wurtzite GaN (P63mc), Rh on Ga's site, charge 0, spin 1, about C3v symmetry, nucleus: Ga with 4 N at 1.94 to 1.96 Å, 3.15 Å from the atom with the most spin, mean of 3 alike by hybrid DFT (HSE06) -> ⁶⁹Ga quadrupolar coupling constant CQ -3.18 MHz, ηQ 0.72, atomic spin population (Voronoi partitioning) 0.000 electrons, local s-channel spin population (PAW-sphere projection) -0.001 electrons, p contribution to the site's PAW-sphere spin magnetisation -0.002 electrons, atomic d spin population ρd (PAW sphere) 0.002 electrons
beta-Ga2O3 (C2/m), C(O)-Cl(O) complex, charge 0, spin 1/2, on the O site with 3 Ga at a mean 1.91 Å and the O site with 4 Ga at a mean 2.01 Å, about Cs symmetry, nucleus: Ga with 3 O at 1.84 to 1.88 Å and 1 C at 1.91 Å, 1.91 Å from the atom with the most spin by hybrid DFT (HSE06) (remark: this charge is never the stable one) -> ⁶⁹Ga quadrupolar coupling constant CQ -48.5 MHz, ηQ 0.08, atomic spin population (Voronoi partitioning) 0.007 electrons, local s-channel spin population (PAW-sphere projection) -0.007 electrons, p contribution to the site's PAW-sphere spin magnetisation -0.003 electrons, atomic d spin population ρd (PAW sphere) 0.011 electrons
AlN, Ga(Al)-V(N) complex, charge +2, spin 1/2, about Cs symmetry, nucleus: Ga with 3 N at 1.89 to 1.90 Å, part of the defect and with the most spin by hybrid DFT (HSE06) -> ⁶⁹Ga quadrupolar coupling constant CQ 73.6 MHz, ηQ 0.07, atomic spin population (Voronoi partitioning) 0.222 electrons, local s-channel spin population (PAW-sphere projection) 0.010 electrons, p contribution to the site's PAW-sphere spin magnetisation 0.059 electrons, atomic d spin population ρd (PAW sphere) 0.009 electrons